## molybdenite (MoS₂) (P6₃/mmc, #194), tantalum incorporated on the molybdenum sublattice complexed with a sulfur vacancy, 2H polytype, at the measured lattice, charge -1, atom: Mo with 5 S at 2.38 to 2.40 Å, 2.4 Å from the defect
r2SCAN ΔSCF results
remark: such values missed their lab check, which had only other elements
binding-energy shift of the Mo 3d photoemission peak from its position in the defect-free material: -0.69 eV
initial-state contribution to the Mo 3d core-level shift relative to the perfect crystal: -0.61 eV
final-state relaxation contribution to the Mo 3d BE shift from the perfect-lattice value: -0.08 eV